Computed values

Formula & Space group & Theory & Result \\
\hline
W₂VReTe₈ & No. 44 & r2SCAN+rVV10 & enthalpy of formation -0.15 eV per atom \\
Y6PdBi2 & P31m & r2SCAN meta-GGA & density of electronic states g(E) within roughly 0.4 eV on either side of the Fermi level 1.134 states/eV per atom \\
MgHf₂Ti₃Ni₆ & No. 71 & r2SCAN meta-GGA & enthalpy of formation -0.38 eV per atom \\
TaCr₅ & No. 65 & r2SCAN meta-GGA & density of electronic states g(E) within roughly 0.4 eV on either side of the Fermi level 0.596 states/eV per atom \\